Computed values

compound & symmetry & functional & remark & alloy formation enthalpy from the Fm-3m parent compounds Li2O and Li2S [meV per atom] \\
\hline
Li8SO3 & Pm-3m & LDA & doubtful: it includes the strain energy of another functional's geometry & 112.5 \\